Simulation summary

According to PBEsol, ZnMnTe2 (space group Pmmm, no. 47) (ε_biax = +2.25% in the (010) plane) has a magnetic moment of 0.00 μB per atom.
At the SevenNet-0 (machine-learned potential) level, LiMg2Cd3O8 (space group R3m, no. 160) shows a bulk modulus B_0 of 80 GPa.